Calculated properties

formula  case  method  remark  segregation energy from its most stable site in bulk Mo (negative if bound) (most stable site) [eV]
Cu at the Σ3 (111)[1-10] symmetric tilt grain boundary in bcc Mo  1.45 solute atoms per nm²  RPBE  the same calculation in r2SCAN missed its lab check  -0.88